Formula & Symmetry & Functional & Result \\
\hline
C$_3$SiV$_4$ & #194 & isotropic Eliashberg theory in r²SCAN & superconducting temperature by isotropic Eliashberg theory in r2SCAN, with any correction for spin-orbit coupling 12.1 K \\
OsRe$_2$ & #194 & r²SCAN+rVV10 & density 21.67 g/cm³; energy above competing phases 98 meV/atom; cohesive energy 8.18 eV/atom; states at Fermi level 0.75 per eV per atom \\
strontium hafnium sulfide & #148 & HSE & computed least direct gap 3.51 eV \\
AgGa$_2$LiS$_4$ & #82 & r²SCAN+rVV10 & energy of formation -0.91 eV/atom \\